Calculated properties

[r2SCAN] CoNi4 (space group R-3m), (10-11)-oriented surface, Ni-terminated, with Ni and Co beneath: isotropic surface stress f (tensile positive) = 1.8 N/m
[r2SCAN] Fe3Ni2 (space group Immm), (015)-oriented surface, Fe3Ni2-terminated, with Fe3Ni2 beneath: isotropic surface stress f (tensile positive) = 2.1 N/m
[r2SCAN] V8O15 (space group P-1), (011)-oriented surface, O-terminated, with O and 2 O beneath: isotropic surface stress f (tensile positive) = 1.1 N/m
[r2SCAN+rVV10] Ba3As14 (space group P21/c), (010)-oriented surface, terminated by half a layer of BaAs2, with As, As, As, Ba, As, 2 As, 2 As, As, Ba, As, As, As and BaAs2 beneath: isotropic surface stress f (tensile positive) = 0.0 N/m